Task: estimate the HSEsol result for MgHgCd2Se4 [I-42m, No. 121].
Answer: net spin moment 0.00 Bohr magnetons per atom